When the Cu adatom on Al/Cu-terminated D513 Cu2Al3(10-10) (unreconstructed surface, lowest-energy termination) is calculated with DFT (PBEsol) (remark: the same calculation in r2SCAN missed its lab check on pure metals' adatoms; its lowest form is Cu on Al's site plus Al adatom; a lower form of the defect may exist; this ideal face wouldn't be stable in equilibrium), the migration barrier (along [010]) is 0.91 eV, the activation energy of diffusion, formation plus migration (along [010], stoichiometric crystal at 300 °C) is 1.24 eV, the migration barrier counted from the lowest metastable state on its path (along [010]) is 0.49 eV, the migration barrier (across [010]) is 0.84 eV, the activation energy of diffusion, formation plus migration (across [010], stoichiometric crystal at 300 °C) is 1.17 eV and the migration barrier counted from the lowest metastable state on its path (across [010]) is 0.42 eV.
When B2 nickel monoaluminide (J ⟂ [10-1] within the (111) surface plane, single crystal, Fuchs-Sondheimer-type diffuse surfaces with p = 0) is calculated with r2SCAN + a Boltzmann size-effect model (remark: not checked against measurements; its bulk resistivity comes from a calculation that missed its lab check), the square-wire resistivity at 295 K (5 nm wide) is 20.8 μΩ cm, the square-wire resistivity at 295 K (10 nm wide) is 13.3 μΩ cm and the square-wire resistivity at 295 K (20 nm wide) is 9.37 μΩ cm.
We ran r2SCAN on PBEsol geometries on substitutional Zn on the Mo site at the 1/2⟨111⟩ 71° mixed dislocation in molybdenum (Im-3m) (b = 1/2⟨111⟩, ξ ∥ ⟨111⟩, (110) glide plane, defect repeated periodically every 8.1 Å along the line) (remark: this method missed its lab check in other metals) and found that its binding energy to the dislocation (positive if they attract) is 0.74 eV.
We ran r2SCAN+rVV10 on the ligand transfer F* + Sn(acac)2 → acac* + SnF(acac), which hands acac to a top Zn atom (originally bonded to 4 F and 1 O) on fluorine-passivated wurtzite ZnO(10-10) with 11.9 fluorine atoms per nm² (surface unit cell of 1.34 nm²) (remark: not checked against measurements; the product has a lower form; the surface is metastable, as it has a lower form) and found that its reaction energy (from the separated reactants to the separated products) is -0.48 eV and its desorption energy of the gaseous product is 2.04 eV.
When aluminium nitride (P6_3mc) (wurtzite, (0001)[2-1-10] shear, all other stress components relaxed) is calculated with RPBE, the true shear stress (at 21% shear strain) is 17.3 GPa, the true shear stress (at 24.5% shear strain) is 18.1 GPa, the true shear stress (at 26.3% shear strain) is 18.2 GPa, the true shear stress (at 28% shear strain) is 18.1 GPa, the true shear stress (at 29.8% shear strain) is 17.8 GPa and the true shear stress (at 31.5% shear strain) is 17.1 GPa.
We ran ωB97M-V//ωB97X-D3(BJ) on gaseous CoMe(CO)2 (name: dicarbonyl(methyl)cobalt) (remark: spin-contaminated) and found that its change in the anion's energy on relaxing from the neutral's geometry is -0.28 eV.
We ran LAK on r2SCAN geometries on an In atom (neighbours O at 2.09, 2.12, 2.13, 2.21, 2.23 and 2.46 Å; nearest metal Zn at 2.88 Å; 5.36 Å from the defect) at an O vacancy holding one H (charge 0; as H on metal; the missing O was bonded to 2 In and 1 Ga; nearest metals Ga at 1.6 Å, In at 1.8 Å, In at 3.2 Å, Ga at 3.2 Å and Zn at 3.5 Å) in In-Ga-Zn oxide (amorphous, 2:1:2 metal atomic ratio) (remark: not checked against measurements; a learned potential made the glass; the isotropic part lacks core polarization; this form is never the stable one in HSE06) and found that its isotropic ¹¹⁵In hyperfine coupling is 50.7 MHz, its principal ¹¹⁵In hyperfine value (smallest in size) is 49.1 MHz, its principal ¹¹⁵In hyperfine value (middle in size) is 49.2 MHz and its principal ¹¹⁵In hyperfine value (largest in size) is 53.8 MHz.
When electron-impact ion-pair formation from gas-phase CHFBrI giving CFBrI⁺ and H⁻ is calculated with r2SCAN-D4//ωB97X-D3(BJ) (remark: not checked against measurements), the thermochemical threshold energy at 0 K is 10.97 eV.
When Al interstitial in a-Al2SiO5 (q = +3 e, Fermi level in mid-gap, arithmetic mean over the global-minimum sites of the cells) is calculated with DD-PBE0 on r2SCAN geometries (remark: not checked against measurements; a learned potential made the glass), the solution energy (against a free Al atom) is -6.23 eV.
When the Σ33 (225)[1-10] symmetric tilt grain boundary in fcc Cu is calculated with r2SCAN meta-GGA (remark: may include another fault beside the boundary; a lower structure may exist; may depend on the cell's size), the shortest Cu-Cu distance is 2.37 Å.
When a free-standing 4.05 nm thick (111) film of Au (Fm-3m) (17 atomic layers, 300 K, current along [10-1], by projection on atomic spheres) is calculated with r2SCAN meta-GGA, the share of the ballistic conductance (layer 7 from the top) is 5.9 %, the share of the ballistic conductance (layer 8 from the top) is 5.9 %, the share of the ballistic conductance (layer 9 from the top) is 5.9 %, the share of the ballistic conductance (layer 10 from the top) is 5.9 %, the share of the ballistic conductance (layer 11 from the top) is 5.9 % and the share of the ballistic conductance (layer 12 from the top) is 5.9 %.
We ran r2SCAN+rVV10//rev-vdW-DF2 on Al(C2H5)F2* → Al(C2H5)F* + F* on the Al-terminated RuAl(100) surface (remark: this method puts whole depositions too far uphill) and found that its reaction energy (each species adsorbed separately) is 1.03 eV.
We ran harmonic transition-state theory on rev-vdW-DF2 on the reaction Ru(Me-amd)2(CO)2* → Ru(Me-amd)2(CO)* + CO* on Ru(10-15) (Me-amd: N,N'-dimethylacetamidinate) (remark: this method missed its lab check on barriers; DFT didn't follow the whole path) and found that its log10 of the forward rate constant in s⁻¹ (200 °C) is 8.1, its log10 of the forward rate constant in s⁻¹ (300 °C) is 8.9, its log10 of the forward rate constant in s⁻¹ (400 °C) is 9.5, its log10 of the backward rate constant in s⁻¹ (300 °C, per site at unit coverages) is -2.1 and its log10 of the reaction probability per collision from the gas (300 °C) is 0.0.
We ran rev-vdW-DF2//r2SCAN+rVV10 on the removal of one surface atom as Ir(g) on Ir(100) surface carrying 6.8 adsorbed hydrogen atoms per nm², with no termination before adsorption (surface unit cell of 1.18 nm²) (remark: not checked against measurements; an upper bound) and found that its removal energy (at the easiest site found, with any ligands taken from the surface) is 8.42 eV.
We ran r2SCAN+rVV10 on vacancy-compensated Ca-doped Pca2₁ Hf0.5Zr0.5O2, Ca on 3.12% of cation sites and vacancies on 1.56% of O sites ((111) thin film, in-plane biaxial strain -3%, one Zr16Hf15CaO63 quasirandom supercell, homogeneous ferroelectric switching with the path passing through the tetragonal polymorph) (remark: this method missed its lab check; real films switch at far lower fields) and found that its intrinsic coercive field from the path's steepest slope (forward) is 9.0 MV/cm and its intrinsic coercive field from the path's steepest slope (backward) is 7.2 MV/cm.
We ran r2SCAN+rVV10 on SiHCl3 adsorbed on α-cristobalite SiO2(101) with 4.9 single silanols per nm² (coverage 0.61 per nm², intact) (remark: this method missed its lab check) and found that its adsorption energy (negative if bound) is -0.42 eV.